Simulation summary

Crystal	Symmetry	Case	Theory	Unit-cell parameter a [Å]	Density [g/cm³]	Average nearest-neighbor distance ⟨d_NN⟩ [Å]
La₂MnSnO₆	Fm-3m, No. 225	at a pressure of 10 GPa	GGA-PBE	7.972	7.177	2.149